Within r2SCAN+rVV10, a cubic Cu(111)/cubic CdSe(111)A junction, fit 3 (remark: this method failed a lab check: work of separation) is found to have a work of separation of 1.16 J/m². Within r2SCAN+rVV10, a tetragonal Ta₂Ni(110)/cubic Cu(111) junction is found to have a work of separation of 4.52 J/m², a shortest distance across of 2.62 Å and a contact potential of -0.967 eV. Within r2SCAN+rVV10, a hexagonal Ru(0001)/cubic LaRu₂(111) junction is found to have a work of separation of 3.13 J/m², a shortest distance across of 2.60 Å and a contact potential of 2.31 eV. Fm-3m Au(111) on P2/c InNbO4(110), fit 2 was studied in r2SCAN+rVV10 (remark: this method failed a lab check: work of separation), where its work of separation equals 0.750 J/m². Within r2SCAN+rVV10, a monoclinic HfS₃(001)/cubic HoN(100) junction is found to have a work of separation of 0.638 J/m², a shortest distance across of 3.02 Å and an interface dipole of 1.07 eV. Within r2SCAN+rVV10, I-42d CuGaS2(110) on F-43m NbRuSb(110) is found to have a work of separation of 1.55 J/m², a shortest distance across of 2.44 Å and an interface dipole of 0.763 eV. P4bm Ba2TiSi2O8(100) on P63/mmc WSe2(0001) was studied in r2SCAN+rVV10, where its work of separation equals 0.273 J/m², its shortest distance across equals 2.96 Å and its interface dipole equals -0.356 eV. Within r2SCAN+rVV10, a trigonal ZrTe₂(0001)/monoclinic AlGa₃N₄(010) [wurtzite (11-20)] junction (remark: this method failed a lab check: work of separation) is found to have a work of separation of 0.354 J/m². Within r2SCAN+rVV10, Ag(001) deposited on Hf-terminated SrHfO₃(010) (remark: this method failed a lab check: a work of adhesion's change between two substrates) is found to have a work of separation of 1.00 J/m², a work of adhesion (at most twice the metal's surface energy) of 1.00 J/m² and a contact angle of 103 degrees. Cmcm ZrSi2(021) on F-43m ZnSe(110) was studied in r2SCAN+rVV10 (remark: this method failed a lab check: work of separation), where its work of separation equals 0.724 J/m². a cubic K(110)/cubic ZnS(110) junction was studied in r2SCAN+rVV10 (remark: this method failed a lab check: work of separation), where its work of separation equals 0.462 J/m². Within r2SCAN+rVV10, Pnma Ca2Si(011) on Cmcm Ta3N5(001) is found to have a work of separation of 2.17 J/m², a shortest distance across of 2.30 Å and an interface dipole of -0.508 eV.